Calculated properties

Task: estimate the r2SCAN+rVV10 result for BiAsO3 (space group P21/c).
Answer: calculated monolayer band gap 4.03 eV, calculated minimum direct band gap of the monolayer 4.24 eV and calculated single-layer band gap including spin-orbit interaction 3.34 eV

Task: estimate the r2SCAN+rVV10 with HSE06 band edges result for a tin dopant on an antimony site in SbAsTeSe<sub>2</sub> (space group R3m).
Answer: E(+1/−1) - E<sub>VBM</sub> 0.16 eV and E<sub>CBM</sub> - E(+1/−1) 0.32 eV